First-principles data

Q: What does r²SCAN+rVV10+SOC give for UCoGa₅ (P4/mmm)?
A: The D(E) averaged from about 0.2 eV below to about 0.2 eV above EF is 0.635 states/eV per atom.

Task: estimate the optB88-vdW result for HfRh4Zn2Si (P4/mmm).
Answer: D(E) averaged from about 0.2 eV below to about 0.2 eV above EF 0.222 states/eV per atom

Q: What does r2SCAN meta-GGA give for Ti₃Sn (Pm-3m) ((001) in-plane biaxial strain of +0.8%) (remark: doubtful: the average over energy may be far from the value at the Fermi level itself, and can even change the other way)?
A: The D(E) averaged from about 0.2 eV below to about 0.2 eV above EF is 1.222 states/eV per atom.

Q: What does r2SCAN meta-GGA give for Nb₄Ge₃ (I4/mmm)?
A: The D(E) averaged from about 0.2 eV below to about 0.2 eV above EF is 0.580 states/eV per atom.

Task: estimate the r²SCAN+rVV10 result for WTiS₂Se₂ (P-6m2) ((0001) in-plane biaxial strain of +2.4%) (remark: doubtful: the average over energy may be far from the value at the Fermi level itself, and can even change the other way).
Answer: D(E) averaged from about 0.2 eV below to about 0.2 eV above EF 0.507 states/eV per atom

Q: What does r2SCAN meta-GGA give for Zn4Cu3 (I4/mmm) (-3% uniaxial strain along [110])?
A: The D(E) averaged from about 0.2 eV below to about 0.2 eV above EF is 0.227 states/eV per atom and the uniaxial normal stress (compression negative) is -2.365 GPa.

Q: What does r²SCAN-L give for YPdGeSi (Cmcm) (using the YNiGeSi cell parameters)?
A: The D(E) averaged from about 0.2 eV below to about 0.2 eV above EF is 0.320 states/eV per atom.

Task: estimate the HSEsol result for CsCl-type RuGa ((001) in-plane biaxial strain of +1.5%).
Answer: D(E) averaged from about 0.2 eV below to about 0.2 eV above EF 0.527 states/eV per atom and average electron speed at the Fermi level 8.402 10⁵ m/s

Q: What does DFT (PBEsol) give for MoSi2-type Ti₂Pd (+1.5% [001] uniaxial strain)?
A: The D(E) averaged from about 0.2 eV below to about 0.2 eV above EF is 0.644 states/eV per atom, the average electron speed at the Fermi level is 4.111 10⁵ m/s, the E_strain is 0.819 meV per atom and the uniaxial normal stress (compression negative) is 1.167 GPa.

Q: What does DFT (PBEsol) give for Sc₅Pt₄Hg (P4/mmm)?
A: The D(E) averaged from about 0.2 eV below to about 0.2 eV above EF is 0.633 states/eV per atom.

Q: What does SOGGA give for WRu₂Co (Pmm2) (using the NbRu₂Co cell parameters)?
A: The D(E) averaged from about 0.2 eV below to about 0.2 eV above EF is 0.843 states/eV per atom.

Q: What does r2SCAN meta-GGA give for MnAu₂Ag₆ (P-1) (-2% [100] uniaxial strain)?
A: The D(E) averaged from about 0.2 eV below to about 0.2 eV above EF is 0.306 states/eV per atom, the spin polarization P close to the Fermi level is -13.67 % and the max. atomic spin moment ms is 4.130 Bohr magnetons.